Calculated properties

compound	space group	theory	remark	mean electron effective mass [electron masses]
RbBaSrTlI6	R3, No. 146	r2SCAN meta-GGA	-	1.02
ordered Cd0.5Zn0.5In2O4	F-43m, No. 216	DFT (PBEsol)	-	0.17
CsOsF6	R-3m, No. 166	PBEsol+U	-	4.97
Al2Se5	I4/m	r²SCAN+D4	-	0.65
BiPSe2I2	Pm, No. 6	PBEsol+D3	-	0.20
ordered In0.2Al0.8P	R3m, No. 160	vdW-DF3-opt2	-	0.34
ScLiSTe	R-3m, No. 166	DFT-LDA	-	1.86
In2ZrN2	R-3m, No. 166	HSE06+D3(BJ)	-	0.30
In2Ga5P3As4	R3m	DFT (PBEsol)	-	0.04
Be2CdSe2Te	Cmc21, No. 36	r2SCAN meta-GGA	-	0.36
MgScIrSi	F-43m, No. 216	TASK	-	0.37
LiCd2AlS4	I-42m, No. 121	DFT (PBEsol)	-	0.23
ordered Mg0.5Hg0.5SiAs2	I-4, No. 82	r2SCAN meta-GGA	-	0.10
Rb2AgInBr4	P2/m, No. 10	r²SCAN+rVV10+SOC	doubtful	0.73
Sc2BiSbO8	Immm, No. 71	r2SCAN meta-GGA	-	0.32
HfSi2Ge3N8	C2/m	TM	-	0.26
Sr2ScAuO6	Fm-3m	vdW-DF3-opt1	doubtful	0.51
ordered Sr2TeBr1.5Cl0.5	Cm, No. 8	HSE06+D3(BJ)	doubtful	0.46
YIn2SbTe6	Pm, No. 6	r2SCAN meta-GGA	-	0.50
YAgSe2	P3m1, No. 156	r2SCAN meta-GGA	doubtful	0.86
NaCuSe	P63/mmc, No. 194	r2SCAN meta-GGA	-	0.09
Li3NbSeTe3	R3m, No. 160	DFT (PBEsol)	doubtful: the gap is so narrow that the bands may be inverted	0.43
Au2CuPSe4	I-4, No. 82	HSE06 hybrid DFT	-	0.07
ordered Mg0.4Cd0.2Hg0.4Te	R3m, No. 160	HISS	-	0.10
Ga2Al2N3P	Cmm2, No. 35	MS0	-	0.25
Na2LaBiTe3S	Pm, No. 6	HSE06 hybrid DFT	doubtful	0.26
GaPbO3	P-31m, No. 162	TASK	-	0.12
KInH2	Cmcm	SG4	-	0.13
ordered RbSbS0.5Te0.5Se	P1, No. 1	DFT-LDA	-	0.37
BaRhAsO6	P312, No. 149	HISS	-	3.94
BaTa2O6	P-31m, No. 162	TASK	doubtful	6.04
SnPbSSe	Cm, No. 8	AK13	-	0.24